DFT results

1. YMgZn intermetallic (space group P-62m): r2SCAN 4d orbital population per Y atom (occupied states) 2.5, centroid of the occupied Y 4d PDOS (EF = 0) -1.38 eV, 3d orbital population per Zn atom (occupied states) 9.9, centroid of the occupied Zn 3d PDOS (EF = 0) -7.16 eV
2. YAcUO6 (yttrium actinium uranium oxide) (space group P-31c): r2SCAN 6d orbital population per U atom (occupied states) 1.7, mean energy of the filled uranium 6d states measured from the valence band edge -2.92 eV, 5f orbital population per U atom (occupied states) 2.4, mean energy of the filled uranium 5f states measured from the valence band edge -1.61 eV, 2p orbital population per O atom (occupied states) 4.7, mean energy of the filled oxygen 2p states measured from the valence band edge -1.76 eV
3. KNaCe2S4 (potassium sodium cerium sulfide) (space group Imma): r2SCAN+rVV10 3p orbital population per K atom (occupied states) 6.0, mean energy of the filled potassium 3p states measured from the valence band edge -14.25 eV, 5d orbital population per Ce atom (occupied states) 1.7, 4f orbital population per Ce atom (occupied states) 1.2, mean energy of the filled cerium 4f states measured from the valence band edge -0.45 eV, 3p orbital population per S atom (occupied states) 4.8
4. Li2CuAl2 intermetallic (space group R-3m): r2SCAN 3d orbital population per Cu atom (occupied states) 9.7, centroid of the occupied Cu 3d PDOS (EF = 0) -3.97 eV, 3p orbital population per Al atom (occupied states) 2.7, centroid of the occupied Al 3p PDOS (EF = 0) -3.18 eV
5. V3Zn2C (vanadium zinc carbide) (space group P4_132): r2SCAN 3d orbital population per V atom (occupied states) 4.0, centroid of the occupied V 3d PDOS (EF = 0) -1.71 eV, 3d orbital population per Zn atom (occupied states) 9.9, centroid of the occupied Zn 3d PDOS (EF = 0) -7.25 eV, 2p orbital population per C atom (occupied states) 3.4, centroid of the occupied C 2p PDOS (EF = 0) -3.81 eV
6. La8Ga2Si (lanthanum gallium silicide) (space group C2/m): r2SCAN 5d orbital population per La atom (occupied states) 2.3, centroid of the occupied La 5d PDOS (EF = 0) -1.28 eV, 4f orbital population per La atom (occupied states) 0.1, centroid of the occupied La 4f PDOS (EF = 0) -0.91 eV, 4s orbital population per Ga atom (occupied states) 1.2, centroid of the occupied Ga 4s PDOS (EF = 0) -5.82 eV
7. PbMnPuO5 (lead manganese plutonium oxide) (space group P-1): r2SCAN+U 6s orbital population per Pb atom (occupied states) 1.8, mean energy of the filled lead 6s states measured from the valence band edge -5.80 eV, 6p orbital population per Pb atom (occupied states) 0.9, mean energy of the filled lead 6p states measured from the valence band edge -3.36 eV, 3d orbital population per Mn atom (occupied states) 5.1, mean energy of the filled manganese 3d states measured from the valence band edge -2.60 eV
8. ordered LaSe0.5S0.5 (space group R-3m): r2SCAN+rVV10 5d orbital population per La atom (occupied states) 2.1, 4f orbital population per La atom (occupied states) 0.2, centroid of the occupied La 4f PDOS (EF = 0) -2.38 eV, 4p orbital population per Se atom (occupied states) 4.5, centroid of the occupied Se 4p PDOS (EF = 0) -4.28 eV, 3p orbital population per S atom (occupied states) 4.4
9. Zr2RhGe2 (space group P4/mbm): r2SCAN 4p orbital population per Ge atom (occupied states) 2.9, centroid of the occupied Ge 4p PDOS (EF = 0) -3.80 eV
10. MgHfSn2 intermetallic (space group R-3m): r2SCAN 5d orbital population per Hf atom (occupied states) 3.1, centroid of the occupied Hf 5d PDOS (EF = 0) -2.01 eV, 5s orbital population per Sn atom (occupied states) 1.5, centroid of the occupied Sn 5s PDOS (EF = 0) -7.52 eV, 5p orbital population per Sn atom (occupied states) 3.0, centroid of the occupied Sn 5p PDOS (EF = 0) -3.33 eV
11. BaMg2Ag2Sn2 intermetallic (space group R-3m): r2SCAN 5p orbital population per Sn atom (occupied states) 4.0, centroid of the occupied Sn 5p PDOS (EF = 0) -2.25 eV
12. BaCu3Ti4O12 (barium copper titanium oxide) (space group Im-3): r2SCAN+U 2p orbital population per O atom (occupied states) 5.0, mean energy of the filled oxygen 2p states measured from the valence band edge -2.59 eV
13. K2CaNpSe4 (potassium calcium neptunium selenide) (space group P2/m): r2SCAN+rVV10 3p orbital population per K atom (occupied states) 6.0, mean energy of the filled potassium 3p states measured from the valence band edge -13.23 eV, 6d orbital population per Np atom (occupied states) 2.3, 5f orbital population per Np atom (occupied states) 3.9, mean energy of the filled neptunium 5f states measured from the valence band edge -0.78 eV, 4p orbital population per Se atom (occupied states) 4.9
14. SrLa3Ga2 intermetallic (space group Pmc2_1): r2SCAN 4p orbital population per Ga atom (occupied states) 2.4, centroid of the occupied Ga 4p PDOS (EF = 0) -1.22 eV
15. Ca2Au6Zn9 (space group P6/mmm): r2SCAN 5d orbital population per Au atom (occupied states) 9.8, centroid of the occupied Au 5d PDOS (EF = 0) -5.02 eV, 3d orbital population per Zn atom (occupied states) 10, centroid of the occupied Zn 3d PDOS (EF = 0) -7.76 eV
16. In3Te3I (space group Pnma): r2SCAN+rVV10 5s orbital population per In atom (occupied states) 1.2, mean energy of the filled indium 5s states measured from the valence band edge -5.30 eV, 5p orbital population per In atom (occupied states) 1.8, 5s orbital population per Te atom (occupied states) 1.7, mean energy of the filled tellurium 5s states measured from the valence band edge -10.55 eV, 5p orbital population per Te atom (occupied states) 4.2
17. La3Ni2 intermetallic (space group C2/m): r2SCAN 5d orbital population per La atom (occupied states) 2.3, centroid of the occupied La 5d PDOS (EF = 0) -1.63 eV, 4f orbital population per La atom (occupied states) 0.2, centroid of the occupied La 4f PDOS (EF = 0) -1.44 eV, 3d orbital population per Ni atom (occupied states) 8.8, centroid of the occupied Ni 3d PDOS (EF = 0) -1.93 eV
18. Mg3CuAu4 intermetallic (space group P4/mmm): r2SCAN 3d orbital population per Cu atom (occupied states) 9.8, centroid of the occupied Cu 3d PDOS (EF = 0) -2.49 eV, 5d orbital population per Au atom (occupied states) 9.8, centroid of the occupied Au 5d PDOS (EF = 0) -5.03 eV
19. Ag2CuAuF6 (silver copper gold fluoride) (space group P-1): r2SCAN 2p orbital population per F atom (occupied states) 5.7, mean energy of the filled fluorine 2p states measured from the valence band edge -4.45 eV
20. Bi2MgAlO6 (space group P21/c): r2SCAN 2p orbital population per O atom (occupied states) 5.1, centroid of the occupied O 2p PDOS (EF = 0) -2.97 eV
21. Cs2Mn(CO3)2 (space group R-3m): r2SCAN+U 2p orbital population per O atom (occupied states) 4.9, mean energy of the filled oxygen 2p states measured from the valence band edge -3.31 eV
22. Zr2AgGa2 intermetallic (space group C2/m): r2SCAN 4p orbital population per Ga atom (occupied states) 2.6, centroid of the occupied Ga 4p PDOS (EF = 0) -2.54 eV
23. Th3Pd4 intermetallic (space group R-3): r2SCAN 6d orbital population per Th atom (occupied states) 2.7, centroid of the occupied Th 6d PDOS (EF = 0) -2.57 eV, 5f orbital population per Th atom (occupied states) 0.5, centroid of the occupied Th 5f PDOS (EF = 0) -2.39 eV, 4d orbital population per Pd atom (occupied states) 9.1, centroid of the occupied Pd 4d PDOS (EF = 0) -3.78 eV
24. YAl3C3 (yttrium aluminum carbide) (space group P6_3/mmc): r2SCAN 4d orbital population per Y atom (occupied states) 1.9, 3p orbital population per Al atom (occupied states) 1.5, 2p orbital population per C atom (occupied states) 3.8, mean energy of the filled carbon 2p states measured from the valence band edge -2.90 eV
25. 6H-Ba3SmIr2O9: r2SCAN 2p orbital population per O atom (occupied states) 5.0, centroid of the occupied O 2p PDOS (EF = 0) -3.53 eV
26. orthorhombic silver(I) chromate: r2SCAN 4d orbital population per Ag atom (occupied states) 9.8, mean energy of the filled silver 4d states measured from the valence band edge -2.02 eV, 3d orbital population per Cr atom (occupied states) 4.0, mean energy of the filled chromium 3d states measured from the valence band edge -4.86 eV, 2p orbital population per O atom (occupied states) 4.8, mean energy of the filled oxygen 2p states measured from the valence band edge -3.85 eV
27. C8H6ClN2S2 (space group P2_1): r2SCAN+rVV10 3p orbital population per S atom (occupied states) 3.5, mean energy of the filled sulfur 3p states measured from the valence band edge -4.78 eV, 3p orbital population per Cl atom (occupied states) 5.1, mean energy of the filled chlorine 3p states measured from the valence band edge -4.17 eV
28. SrCa5Po6 (space group C2/m): r2SCAN+rVV10 6p orbital population per Po atom (occupied states) 5.4, mean energy of the filled polonium 6p states measured from the valence band edge -1.68 eV
29. Ni4GaSn intermetallic (space group Pmc2_1): r2SCAN 3d orbital population per Ni atom (occupied states) 8.9, centroid of the occupied Ni 3d PDOS (EF = 0) -1.84 eV, 4s orbital population per Ga atom (occupied states) 1.3, centroid of the occupied Ga 4s PDOS (EF = 0) -7.40 eV, 4p orbital population per Ga atom (occupied states) 2.5, centroid of the occupied Ga 4p PDOS (EF = 0) -4.14 eV
30. Li3Pa2USe6 (lithium protactinium uranium selenide) (space group C2/m): r2SCAN 4p orbital population per Se atom (occupied states) 4.6, centroid of the occupied Se 4p PDOS (EF = 0) -3.75 eV
31. RbTiICl4 (space group C2/m): r2SCAN+rVV10 4p orbital population per Rb atom (occupied states) 6.0, mean energy of the filled rubidium 4p states measured from the valence band edge -9.34 eV, 3d orbital population per Ti atom (occupied states) 2.5, 5p orbital population per I atom (occupied states) 5.5, mean energy of the filled iodine 5p states measured from the valence band edge -0.45 eV, 3p orbital population per Cl atom (occupied states) 5.4
32. CsRbK2OI2 (space group I4mm): r2SCAN+rVV10 5p orbital population per Cs atom (occupied states) 6.0, mean energy of the filled cesium 5p states measured from the valence band edge -8.98 eV, 4p orbital population per Rb atom (occupied states) 6.0, mean energy of the filled rubidium 4p states measured from the valence band edge -11.69 eV, 3p orbital population per K atom (occupied states) 6.0, mean energy of the filled potassium 3p states measured from the valence band edge -13.87 eV